Simulation summary

* orthorhombic Ca₄P₂O (Fmmm), fluorine-on-oxygen substitution, biaxially strained by +1.5% in the ordered crystal's own (110) plane, 1 out of 5: LDA lattice parameter a 6.165 Å, lattice constant b 6.330 Å, c lattice constant 14.95 Å, mean dopant–neighbour distance over the 4 closest atoms 2.254 Å, atomic volume change ΔΩ/Ω0 0.068 %
* Sr (Im-3m): PBE incompressibility 12 GPa; vs expt.: Sr (fcc, Fm-3m): bulk modulus 11.6 GPa
* trigonal AlGaInSb₃ (P3m1), lead-on-indium substitution, biaxially strained by +1% in the ordered crystal's own (0001) plane, 1 out of 4: r2SCAN computed electronic gap between occupied and empty levels 0.000 eV
* rhombohedral Ti₈C₅ (R-3m), selenium-on-carbon substitution (site 3 of 3), substitution level 1/10: SevenNet-l3i5 (machine-learned potential) substitution energy E_sub 0.41 eV